DFT results

V2MnO5 (Cmcm, No. 63) by r2SCAN+U → V/N 13.2 Å³/atom